Task: estimate the PBEsol (partly with r²SCAN force constants) + T-matrix and Boltzmann transport result for interstitial P in monoclinic HfO2 [P21/c] (charge +3, no free-carrier scattering, 1e20 defects/cm³, averaged over directions) (remark: the same calculation in r2SCAN missed its lab check on dopants that give free carriers; the defect's scattering is probably a little low; the host's anharmonic force constants fit less well than usual).
Answer: phonon heat conductivity at a temperature of 200 K 14.0 W/(m K), phonon heat conductivity at a temperature of 400 K 7.66 W/(m K) and phonon heat conductivity at a temperature of 600 K 5.50 W/(m K)

Q: What does r²SCAN ΔSCF on r²SCAN+rVV10 geometries give for a C atom (in C5H8O2; bonded to 3 H and C; one of 2 alike) of reacted acetylacetone (enol) (turned into C6H11O2 (with CH3 from the slab, on Si)) on amorphous SiO2 with surface densities of 2.1 OSi(CH3)3 and 2.1 OH per nm² (θ = 0.69 nm⁻²) (remark: its lab check passed, but had no case like this; one small patch, and a learned potential made the glass; the surface is metastable, as it has a lower form; other products may be lower)?
A: The C 1s core ionization energy (relative to the vacuum level of the surface with no adsorbate, calibrated using one experimental peak) is 289.45 eV.

Task: estimate the r2SCAN result for an Ag_i center in HfSiO4 [I41/amd] (ground-state configuration along the migration path) (remark: a rival form or path lies close; the supercell may bias an open shell's anisotropy; not checked against measurements).
Answer: minimum principal component of the elastic dipole tensor for q = 0 (positive = expansive) 13.9 eV, median of the three elastic dipole tensor eigenvalues for the defect with charge 0 (positive when the crystal tends to expand) 20.5 eV and largest principal value of the elastic dipole tensor in charge state 0 (positive for lattice expansion) 27.7 eV

Task: estimate the r²SCAN+rVV10 result for the reaction Ga(THF)* + THF(g) → Ga(THF)2* at a top Ga atom (originally bonded to 3 F and 2 O) on (010) surface of fluorinated β-Ga2O3, 11.6 F atoms/nm² (surface area of 1.37 nm² per cell) (remark: not checked against measurements; a state may be metastable; the surface is metastable, as it has a lower form).
Answer: ligand uptake energy (negative = exothermic) -0.17 eV

Q: What does DD-PBE0 on HSE06 geometries give for Zn on Si's site next to interstitial Ni in diamond cubic Si [Fd-3m] (charge 0, spin 1, about C3v symmetry, nucleus: Ni with 1 Zn at 2.30 Å and 6 Si at 2.48 to 2.59 Å, part of the defect and with the most spin) (remark: transition-metal guests' couplings missed their lab check; the ground state is unsure; much of the isotropic part may be the PAW potential's error; the orbital term is left out, and may be large)?
A: The ⁶¹Ni isotropic hyperfine coupling constant a_iso is 29.4 MHz.

Q: What does r²SCAN + transition-state theory with a kT/h prefactor give for a Sb_2O≡Ga• centre near the interface of Al2O3 on Ga-terminated GaSb(001) (0.2 Å into the GaSb from interface 1, the upper cation-terminated (001) face of GaSb against Al2O3, total charge 0, reaction: Ga• + H2O → Ga-OH + H) (remark: one path at one site in one model; more than one step, with one saddle converged; the released atom ends up bonded, not free; the products have a lower arrangement; not checked against measurements)?
A: The zero-point-corrected log10 of the reverse reaction rate in s⁻¹ at 125 °C is 2.4 and the zero-point-corrected log10 of the reverse reaction rate in s⁻¹ at 400 °C is 6.9.

Q: What does harmonic transition-state theory on rev-vdW-DF2 give for the reaction CH2CHCC* → CHCHCC* + H* on Rh(100) (remark: this method missed its lab check on barriers)?
A: The log10(k1/s⁻¹), forward step, T = 200 °C is 9.8, the log10(k1/s⁻¹), forward step, T = 300 °C is 10.4, the log10(k1/s⁻¹), forward step, T = 400 °C is 10.8 and the log10 of the reverse reaction rate per site in s⁻¹ at unit coverages and 300 °C is 8.7.

Task: estimate the r²SCAN with HSE06 band edges result for a Ba_In center in ordered In0.5Al0.5P [P-4m2] (remark: this method missed its lab check on levels).
Answer: zero-phonon line for electron capture in charge state 0 1.46 eV, lattice reorganization energy λ (e⁻ capture, initial q = 0) 0.27 eV, average phonon energy ⟨ħω⟩ for electron trapping at a defect of charge 0 26 meV, Huang–Rhys factor S (lower bound, electron capture, q = 0) 10.5, classical CC-diagram barrier to nonradiative electron trapping by a defect of charge 0 1.29 eV and luminescence band width at room temperature for capture of an electron by the defect with charge 0 0.29 eV

Task: estimate the HSE06-D3(BJ)//r²SCAN+rVV10 result for the etch reaction CuCl(s) + CH3OH(g) → Cu(OCH3)(g) + HCl(g) of bulk CuCl [F-43m] (remark: only r2SCAN+rVV10 has a lab check's verdict).
Answer: overall reaction energy per atom removed 4.03 eV

Q: What does r²SCAN ΔSCF give for a Ga atom (with a share of the trapped electrons; neighbours O at 1.85, 1.88 and 1.95 Å; nearest metal Zn at 2.50 Å; 1.69 Å from the defect) at an O vacancy with one H 2.2 Å away (charge -1; as H on metal; the missing O was bonded to 1 Ga and 2 Zn; the metals nearest to the vacant site are Zn at 1.6 Å, Ga at 1.7 Å, Zn at 1.7 Å, Zn at 2.7 Å and Zn at 3.3 Å) in amorphous InGaZnO4 (remark: not checked against measurements; a learned potential made the glass; it may ionize in a larger cell; metals trap two of the electrons, and in HSE06 such forms are almost never as stable as charge +1; without the cell's charged background, about 0.2 eV higher per unit of positive charge)?
A: The core-electron binding energy shift ΔCEBE of Ga 2p from the Ga mean in the defect-free film is -0.81 eV.

Q: What does HSE06 give for Cr on Si's site in 3C-SiC [F-43m] (3C polytype, charge +1, spin 1/2, about D2d symmetry, nucleus: Si with 4 C at 1.88 to 1.89 Å, 4.36 Å from the atom with the most spin, mean of 4 alike) (remark: the isotropic part lacks core polarization)?
A: The isotropic hyperfine constant a(²⁹Si) is -0.79 MHz and the b(²⁹Si) (A∥ = a + 2b) is -0.23 MHz.

Q: What does RPBE on r²SCAN geometries give for a recoil event initiated on the indium sublattice of InP [F-43m] (144-atom simulation box at 0 K, individual trajectory at recoil energy 14.3 eV, 4 bonded P neighbours, impulse along [0.34 0.92 -1] at 49° to the direction towards one of them, In atom 4.0 Å forward along the recoil axis and 1.0 Å off it) (remark: not checked against measurements)?
A: The excess energy of the relaxed damaged cell over the undamaged cell is 4.85 eV.